Simulation summary

DFT-PBE run on Fe3Sb2S4 (space group P21/c) finished: formation energy per atom = -0.32 eV atom⁻¹